Calculated properties

Task: estimate the HSE06 result for Zr$_5$CN$_4$ [#71].
Answer: density of states within about 0.2 eV of the Fermi level 0.276 states/eV per atom

Q: What does PBEsol give for the (101) facet of Rh-Au compound RhAu$_4$ [#87] (film 10.2 angstroms in thickness) (remark: doubtful)?
A: The density of states within about 0.2 eV of the Fermi level is 0.848 states/eV per atom.

Task: estimate the PBEsol result for a USbS(100) slab [#129] (film 10.0 angstroms in thickness).
Answer: density of states within about 0.2 eV of the Fermi level 1.793 states/eV per atom, spin polarisation near the Fermi level 86.94 % and largest spin moment on one atom 1.970 μB

Task: estimate the v2-sregTM result for the (0001) facet of Ta-Nb compound Ta$_4$Nb$_3$ [#166] (film 13.2 angstroms in thickness).
Answer: density of states within about 0.2 eV of the Fermi level 1.230 states/eV per atom

Task: estimate the PBEsol result for the (110) facet of Rh-Pt compound Rh$_3$Pt [#123] (film 5.7 angstroms in thickness) (remark: doubtful).
Answer: density of states within about 0.2 eV of the Fermi level 1.518 states/eV per atom

Task: estimate the BEEF-vdW result for the (010) facet of Mg-Ru-Ga compound MgRuGa$_2$ [#14] (film 11.1 angstroms in thickness).
Answer: density of states within about 0.2 eV of the Fermi level 0.555 states/eV per atom

Task: estimate the r2SCAN+rVV10 result for the (0001) facet of nickel sulfide Ni$_3$S$_2$ [#155] (film 7.0 angstroms in thickness).
Answer: density of states within about 0.2 eV of the Fermi level 0.994 states/eV per atom

Task: estimate the r2SCAN+D3(BJ)-ATM result for a sheet of TaNbAgS4 [P3m1] (1 layer).
Answer: density of states within about 0.2 eV of the Fermi level 0.360 states/eV per atom

Task: estimate the HSE06 result for the (100) facet of Fe-Rh-Ni compound FeRhNi$_2$ [#139] (film 8.9 angstroms in thickness).
Answer: density of states within about 0.2 eV of the Fermi level 0.307 states/eV per atom, spin polarisation near the Fermi level -26.12 % and largest spin moment on one atom 3.463 μB

Q: What does r2SCAN give for the (10-11) surface of FePt3 [P63/mmc] (9.7 Å film)?
A: The density of states within about 0.2 eV of the Fermi level is 0.793 states/eV per atom, the spin polarisation near the Fermi level is -17.91 % and the largest spin moment on one atom is 3.567 μB.

Q: What does HSE06 give for a (001) film of ScTiIr (about 8 Å thick (on the ordered crystal's own axes), with Zr for the outermost Sc)?
A: The density of states within about 0.2 eV of the Fermi level is 0.643 states/eV per atom.

Task: estimate the HISS+SOC result for Nb2W3Mo4 [P-3m1].
Answer: density of states within about 0.2 eV of the Fermi level 0.275 states/eV per atom

Task: estimate the r2SCAN result for the (10$\bar{1}$0) facet of Sc-Au compound ScAu$_5$ [#189] (film 4.3 angstroms in thickness) (remark: doubtful).
Answer: density of states within about 0.2 eV of the Fermi level 0.563 states/eV per atom

Task: estimate the SCAN+rVV10 result for a thin (100)-oriented layer of Mg-Ag-In compound Mg$_2$Ag$_2$In (approximately 8 Å thick, indexed in the ordered unit cell, with Cu on the outermost Ag sites) (remark: doubtful).
Answer: density of states within about 0.2 eV of the Fermi level 0.352 states/eV per atom

Q: What does r2SCAN give for the (001) facet of Ta-Nb-Mo compound TaNb$_5$Mo$_6$ [#71] (film 13.5 angstroms in thickness)?
A: The density of states within about 0.2 eV of the Fermi level is 0.839 states/eV per atom.

Task: estimate the LDA result for a Rh$_2$YB$_2$C(100) slab [#139] (film 9.4 angstroms in thickness).
Answer: density of states within about 0.2 eV of the Fermi level 0.317 states/eV per atom